crystal; space group; system; method; remark; result
delafossite CuInO2; R-3m; +1.5% biaxial strain in the (11-20) plane; DFT-PBEsol; -; lowest optical phonon at the zone centre (negative if imaginary) 124.5 cm⁻¹
Na2H2SbCl; Pm; at a pressure of 2 GPa; DFT-PBE; -; calculated band gap 0.4 eV
ZrTaNb2N4; P3m1; +2.4% biaxial strain in the (0001) plane, other dimensions held; SevenNet-l3i5 (machine-learned potential); -; "energy relative to the unstrained cell 27.69 meV/atom; mean in-plane stress, positive in tension 15.60 GPa"
yttrium indium nitride (YInN2); Pm; -; PET-OMat-S (machine-learned potential); without LO-TO splitting; top optical phonon 545 cm-1
indium gallium selenide (InGaSe2); -; 2D slab, uniaxial ΔL/L0 = -0.8% along the in-plane direction orthogonal to a shortest lattice vector; DFT-PBE; -; lowest optical phonon at the zone centre (negative if imaginary) 44.34 cm⁻¹
scandium aluminum nitride (Sc3AlN4); Cmmm; -; DFT (LDA); -; volume 10 Å³/atom
yttrium platinum indium phosphide (YPt2InP); P4/nmm; -; DFT (LDA); -; density of states within about 0.2 eV of the Fermi level 0.653 states/eV per atom
bismuth telluride (Bi2Te3); -; 2D slab, -1% equibiaxial in-plane strain; HSE03; -; calculated smallest direct gap 1.714 eV